At the r2SCAN+rVV10 level, 1T-tantalum ditelluride (P-3m1) (remark: doubtful: it includes the strain energy of another functional's geometry) shows an E − E(C2/m) of 42.49 meV per atom.

At the TPSS level, CrVO4-type indium vanadate (remark: doubtful: it includes the strain energy of another functional's geometry) shows an E − E(C2/m) of -20.75 meV per atom.

At the PET-OMat-S (machine-learned potential) level, VO2 (vanadium dioxide) (Pnma) (remark: doubtful: it relaxed to a cell whose proportions differ from the given one's by over 8%) shows an E − E(C2/m) of 18.06 meV per atom.

At the SevenNet-l3i5 (machine-learned potential) level, Ta2O5 (tantala) (Pbam) shows an E − E(C2/m) of -37.17 meV per atom.

According to r2SCAN meta-GGA, post-perovskite gallium(III) oxide (remark: doubtful: it includes the strain energy of another functional's geometry) has an E − E(C2/m) of 281.2 meV per atom.

According to rev-vdW-DF2, simple cubic barium bismuthate (remark: doubtful: it includes the strain energy of another functional's geometry) has an E − E(C2/m) of 29.16 meV per atom.

At the r2SCAN meta-GGA level, B20 CoGe (P213) (remark: doubtful: it includes the strain energy of another functional's geometry) shows an E − E(C2/m) of 26.38 meV per atom.

According to MS2, As2SeTe2 (R-3m) (remark: doubtful: it includes the strain energy of another functional's geometry) has an E − E(C2/m) of -63.24 meV per atom.